First-principles data

| Crystal | Case | Theory | Remark | Result |
|---|---|---|---|---|
| wurtzite AlN with Fe on 16.7% of the cation sites | stress-free, one quasi-random Al40Fe8N48 cell, single domain | HSE06 | not checked against measurements; an electronic state is unsure | C11 378 GPa; C12 143 GPa; C13 118 GPa; C33 354 GPa; C44 111 GPa |
| calcium-doped Hf0.5Zr0.5O2 in the polar Pca2_1 phase, Ca on 6.25% of cation sites with compensating V_O on 3.12% of O sites | (111) film at +2% biaxial strain, one quasi-random Hf15Zr15Ca2O62 cell, single domain, axis 1 the long one and 3 along the polarization as counted from fluorite | PBEsol | not checked against measurements | C11 270 GPa; C22 347 GPa; C33 354 GPa; C23 115 GPa; C13 86 GPa; C12 110 GPa |
| polar o-Hf0.5Zr0.5O2 co-doped on the cation sublattice with Ga (12.5%) and Ta (12.5%) | stress-free, one quasi-random Hf12Zr12Ga4Ta4O64 cell, single domain, axis 1 the long one and 3 along the polarization as counted from fluorite | PBEsol | not checked against measurements | C11 262 GPa; C22 349 GPa; C33 363 GPa; C23 121 GPa; C13 75 GPa; C12 95 GPa |
| GaN (wurtzite), Mg content 8.33% and Zr content 8.33% of cation sites | stress-free, one quasi-random Ga40Mg4Zr4N48 cell, single domain | r2SCAN+rVV10 | not checked against measurements | C11 320 GPa; C12 136 GPa; C13 107 GPa; C33 322 GPa; C44 85 GPa |
| GaN (wurtzite), Mg content 8.33% and Zr content 8.33% of cation sites | (0001) film at +2% biaxial strain, one quasi-random Ga40Mg4Zr4N48 cell, single domain | r2SCAN+rVV10 | not checked against measurements | C11 292 GPa; C12 111 GPa; C13 98 GPa; C33 285 GPa; C44 90 GPa |
| polar orthorhombic (Pca2_1) ZrO2, Al on 6.25% of cation sites, Gd on 6.25% of cation sites, compensating O vacancies on 3.12% of O sites | stress-free, one quasi-random Zr28Al2Gd2O62 cell, single domain, axis 1 the long one and 3 along the polarization as counted from fluorite | r²SCAN | not checked against measurements; a more distorted form of the stress-free polar phase is lower | C11 278 GPa; C22 354 GPa; C33 339 GPa; C23 119 GPa; C13 90 GPa; C12 118 GPa |
| polar orthorhombic (Pca21) Hf0.5Zr0.5O2 with V on 6.25% of the cation sites and N on 3.12% of the anion sites | stress-free, one quasi-random Hf15Zr15V2O62N2 cell, single domain, axis 1 the long one and 3 along the polarization as counted from fluorite | PBEsol | not checked against measurements | C11 308 GPa; C22 361 GPa; C33 360 GPa; C23 118 GPa; C13 91 GPa; C12 117 GPa |
| AlN (wurtzite), Mg content 8.33% and Hf content 8.33% of cation sites | (0001) film at -1% biaxial strain, one quasi-random Al40Mg4Hf4N48 cell, single domain | LDA | not checked against measurements | C11 362 GPa; C12 157 GPa; C13 124 GPa; C33 319 GPa; C44 99 GPa |